Crystal  Symmetry  Case  Theory  Ionization potential [eV]
gallium telluride  -  two-dimensional structure  HSE06@PBE  5.7
lanthanum oxyiodide  No. 129  two-dimensional structure, 2-layer slab  HSE  7.1
ScCdInO4  R3m  (11-20) surface, 8.5 Å film  DFT-LDA  5.8
yttrium nitride  No. 225  (001) facet, film thickness 9.6 Å  GGA-PBEsol  3.2